DFT results

atomic I adsorbed on Ru(0001) precovered with 1.3 dmbd per nm², 1.59 nm² cell, dmbd: 2,3-dimethylbutadiene by r2SCAN+rVV10//rev-vdW-DF2 (remark: the same calculation in rev-vdW-DF2 missed its lab check on clean surfaces; the clean surface's cell may differ in width) => adsorption energy relative to that on the clean surface (positive = destabilized) 0.11 eV
MoO$_{2}$Br$_{2}$ on Mo(321) with 6.3 preadsorbed Br atoms per nm², A = 1.11 nm² by optB88-vdW//rev-vdW-DF2 (remark: the same calculation in rev-vdW-DF2 missed its lab check on clean surfaces; the layer rearranges into a higher form than its reference, and a lower one may exist; an adsorbed state may be short-lived; it may split as it lands) => adsorption energy relative to that on the clean surface (positive = destabilized) 2.97 eV
CO-precovered Rh(211) (5.6 CO per nm²) with adsorbed CO$_{2}$, A = 1.07 nm² by RPBE//rev-vdW-DF2 (remark: the same calculation in rev-vdW-DF2 missed its lab check on clean surfaces; it binds differently on the clean surface) => adsorption energy relative to that on the clean surface (positive = destabilized) -0.27 eV
SiH$_{2}$Cl adsorbed on the Ni/Si-terminated (111) surface of NiSi precovered with 0.6 iPr-dad per nm², 1.54 nm² cell, iPr-dad: 1,4-diisopropyl-1,4-diazabutadiene by r2SCAN+rVV10//rev-vdW-DF2 (remark: the same calculation in rev-vdW-DF2 missed its lab check on clean surfaces; the clean surface's cell may differ in width) => adsorption energy relative to that on the clean surface (positive = destabilized) -0.08 eV